Simulation summary

pristine Ru(0001), reaction [C4H9S]* + CoCp(CO)2 → C5H5* + [C4H9S]Co(CO)2 (CoCp(CO)2 = dicarbonyl(cyclopentadienyl)cobalt) at a full inhibitor layer of butanethiol (bound by BuSH → C4H9S* + ½ H2; 5.7 per nm²), 1.57 nm² supercell, gas pressure 10 Pa
functional: transition-state theory on rev-vdW-DF2//r2SCAN+rVV10
remark: not checked against measurements; a higher saddle may lie on the way; an inhibitor lifts off the surface, over an unknown barrier; from a constrained structure, not a true saddle; includes a rearrangement of the surface; other bonds change too; the products lie above the transition state; the top may be a constrained point on the way into the layer; with estimated vibrations
log10 of the net rate per site in s⁻¹ at 150 °C, ignoring competing reactions: -29.7
log10 of the net rate per site in s⁻¹ at 250 °C, ignoring competing reactions: -24.4
log10 of the net rate per site in s⁻¹ at 350 °C, ignoring competing reactions: -20.7

an extra Cu atom in amorphous CaMgSi2O6, charge +2, Fermi level at mid-gap, mean over cells' lowest sites
functional: DD-PBE0 on r2SCAN geometries
remark: not checked against measurements; a learned potential made the glass
E_sol vs. isolated Cu atom: -2.16 eV

O-site vacancy in amorphous quaternary In–Ga–Zn–O, In:Ga:Zn = 2:1:3, EF at CBM, ½O2 as reference state, 162-atom structure no. 3
functional: HSE
remark: a learned potential made the glass; not checked against measurements; corrected for the glass's own relaxation
formation energy of the energetically most favourable site, charge +2: 1.43 eV

gas-phase abstraction Ir(EtCp)(chd) + H → Ir(cyclo[C(CH2CH2)CHCHCHCH])(chd) + H2, chd: 1,3-cyclohexadiene
functional: ωB97X-D3(BJ)
first reactant's reacting C–H bond length: 1.10 Å
Mayer bond index for the C-H bond that reacts in the first reactant: 0.97
Ir partial charge in the first reactant (Hirshfeld scheme): 0.15 e
partial charge on the reacting carbon atom of the first reactant (Hirshfeld): -0.12 e